vdW-DF2 run on pyridine* on clean Mo(110), intact molecule, surface coverage 0.89 nm^-2 finished: shortest adsorbate–surface N–Mo distance = 2.18 Å